Computed values

We ran DFT-r2SCAN on CsMgCl3·6H2O (C2/c) and found that its largest electro-optic tensor element r_ij is 0.00 pm/V, its largest product of the cubed refractive index and the Pockels coefficient is 0.00 pm/V and its largest n³r divided by the dielectric constant along the field is 0.00 pm/V.
When rhombohedral thallium arsenic selenide (R3m) is calculated with r2SCAN and r2SCAN+rVV10, the largest electro-optic tensor element r_ij is 7.12 pm/V, the largest product of the cubed refractive index and the Pockels coefficient is 237 pm/V and the largest n³r divided by the dielectric constant along the field is 10.1 pm/V.
When orthorhombic Y3GaO6 (Cmc21) is calculated with DFT-r2SCAN, the largest electro-optic tensor element r_ij is 1.77 pm/V, the largest product of the cubed refractive index and the Pockels coefficient is 13.8 pm/V and the largest n³r divided by the dielectric constant along the field is 1.03 pm/V.
When La2Zr2O7 (Cmc21) is calculated with DFT-r2SCAN, the largest electro-optic tensor element r_ij is 4.24 pm/V, the largest product of the cubed refractive index and the Pockels coefficient is 41.0 pm/V and the largest n³r divided by the dielectric constant along the field is 0.73 pm/V.
We ran r2SCAN and r2SCAN+rVV10 on orthorhombic C2H6N4O4PRb (Fdd2) and found that its largest electro-optic tensor element r_ij is 1.54 pm/V, its largest product of the cubed refractive index and the Pockels coefficient is 6.34 pm/V and its largest n³r divided by the dielectric constant along the field is 1.30 pm/V.
When orthorhombic ordered Sb2Se1.5S1.5 (Pmc21) is calculated with r2SCAN and r2SCAN+rVV10, the largest electro-optic tensor element r_ij is 3.04 pm/V, the largest product of the cubed refractive index and the Pockels coefficient is 124 pm/V and the largest n³r divided by the dielectric constant along the field is 2.72 pm/V.
When tetragonal Ca4Sb2S (I-42d) is calculated with r2SCAN and r2SCAN+rVV10, the largest electro-optic tensor element r_ij is 2.59 pm/V, the largest product of the cubed refractive index and the Pockels coefficient is 58.1 pm/V and the largest n³r divided by the dielectric constant along the field is 1.33 pm/V.
We ran DFT-r2SCAN on rhombohedral Zr2Ru3Sb2 (R3m) and found that its largest electro-optic tensor element r_ij is 1.62 pm/V, its largest product of the cubed refractive index and the Pockels coefficient is 180 pm/V and its largest n³r divided by the dielectric constant along the field is 4.29 pm/V.
When cubic ordered Mg0.25Zn0.75S (P-43m) is calculated with DFT-r2SCAN, the largest electro-optic tensor element r_ij is 1.56 pm/V, the largest product of the cubed refractive index and the Pockels coefficient is 17.3 pm/V, the largest n³r divided by the dielectric constant along the field is 2.17 pm/V and the n is 2.229.
We ran DFT-r2SCAN on tetragonal B2SeS2 (I41md) and found that its largest electro-optic tensor element r_ij is 0.61 pm/V, its largest product of the cubed refractive index and the Pockels coefficient is 9.34 pm/V and its largest n³r divided by the dielectric constant along the field is 1.38 pm/V.
When Al2SiTe (I-42d) is calculated with r2SCAN and r2SCAN+rVV10, the largest electro-optic tensor element r_ij is 2.66 pm/V, the largest product of the cubed refractive index and the Pockels coefficient is 80.2 pm/V and the largest n³r divided by the dielectric constant along the field is 6.76 pm/V.
We ran DFT-r2SCAN on trigonal InGa2F9 (P321) and found that its largest electro-optic tensor element r_ij is 0.38 pm/V, its largest product of the cubed refractive index and the Pockels coefficient is 1.28 pm/V and its largest n³r divided by the dielectric constant along the field is 0.23 pm/V.
When Ba3B6O11F2 (P21) is calculated with DFT-r2SCAN, the largest electro-optic tensor element r_ij is 1.34 pm/V, the largest product of the cubed refractive index and the Pockels coefficient is 6.30 pm/V and the largest n³r divided by the dielectric constant along the field is 0.79 pm/V.
We ran r2SCAN and r2SCAN+rVV10 on monoclinic Se3S2 (Cc) and found that its largest electro-optic tensor element r_ij is 5.68 pm/V, its largest product of the cubed refractive index and the Pockels coefficient is 80.8 pm/V and its largest n³r divided by the dielectric constant along the field is 12.6 pm/V.
We ran DFT-r2SCAN on rhombohedral KCd(NO2)3 (R3) and found that its largest electro-optic tensor element r_ij is 3.37 pm/V, its largest product of the cubed refractive index and the Pockels coefficient is 15.1 pm/V and its largest n³r divided by the dielectric constant along the field is 2.08 pm/V.
When orthorhombic SrScPO (Pmc21) is calculated with DFT-r2SCAN, the largest electro-optic tensor element r_ij is 6.77 pm/V, the largest product of the cubed refractive index and the Pockels coefficient is 79.6 pm/V and the largest n³r divided by the dielectric constant along the field is 8.02 pm/V.